Computed values

compound & space group & case & theory & remark & result \\
\hline
orthorhombic HfTi$_2$Ag$_2$NiAl$_3$ & Amm2, No. 38 & - & MACE-MPA-0 (machine-learned potential) & without LO-TO splitting & highest optical phonon frequency at Γ 303 1/cm \\
orthorhombic InGa$_3$As$_4$ & Pmm2, No. 25 & -1% equibiaxial strain in (010) & AM05 & - & total energy per atom referenced to zero strain 2.052 meV atom⁻¹; mean in-plane stress (negative in compression) -1.363 GPa \\